First-principles data

formula; space group; system; method; remark; result
monoclinic Mg2CaF6; C2/m, monoclinic; holes; HSE06+SOC; The holes are so heavy that they may hop rather than move in bands, which the calculation assumes; "thermopower at 600 K for a doping level of 1e+18 cm⁻³ 901 μV/K; thermopower at 600 K for a doping level of 1e+19 cm⁻³ 703 μV/K; thermopower at 600 K for a doping level of 1e+20 cm⁻³ 505 μV/K; thermopower at 600 K for a doping level of 1e+21 cm⁻³ 306 μV/K"
cubic calcium hexafluorosilicate; Fm-3m, cubic; CB electrons; HSE06+SOC; -; "thermopower at 600 K for a doping level of 1e+18 cm⁻³ -524 μV/K; thermopower at 600 K for a doping level of 1e+19 cm⁻³ -327 μV/K; thermopower at 600 K for a doping level of 1e+20 cm⁻³ -146 μV/K"